Calculated properties

We ran rev-vdW-DF2 on MoCl₄* on Zn-precovered Mo(110), 14.3 Zn nm⁻² (periodic surface cell of 1.12 square nanometres) and found that its shortest bond from adsorbate Mo to surface Zn is 2.54 Å, its shortest bond from adsorbate Cl to surface Zn is 2.44 Å and its Mo-Cl bond length within the adsorbate is 2.44 Å.